Simulation summary

Task: estimate the HISS result for an As vacancy near the interface of HfO2 on In-terminated InAs(001) (8.1 Å into the InAs from interface 1, the upper cation-terminated (001) face of InAs against HfO2, at a site bonded to 4 In) (remark: one site in one model; a metastable level in HSE06; the same calculation in HSE06 missed its lab check).
Answer: thermodynamic charge-state transition energy (+3/+2) from the valence band top of InAs 0.50 eV and thermodynamic charge-state transition energy (+2/+1) from the valence band top of InAs 0.02 eV

Q: What does HSE06 give for an As vacancy near the interface of Al2O3 on In-terminated InAs(001) (8.2 Å into the InAs from interface 2, the lower cation-terminated (001) face of InAs against Al2O3, at a site bonded to 4 In) (remark: one site in one model; one charge is only metastable; this method missed its lab check)?
A: The thermodynamic charge-state transition energy (+3/+2) from the valence band top of InAs is 0.29 eV, the trap level (+3/+2) below E_C of InAs is -0.04 eV, the +3/+2 CTL referenced to the VBM of amorphous Al₂O₃ is 2.08 eV, the E_CBM(a-Al₂O₃) − ε(+3/+2) is 3.35 eV, the thermodynamic charge-state transition energy (+3/+1) from the valence band top of InAs is -0.01 eV and the trap level (+3/+1) below E_C of InAs is 0.25 eV.